Calculated properties

## cubic ordered Cd0.25Hg0.75Te [P-43m, no. 215]
PBEsol+D3 results
remark: doubtful: it includes the strain energy of another functional's geometry
energy of mixing from CdTe and HgTe in the F-43m structure: 3.640 meV/atom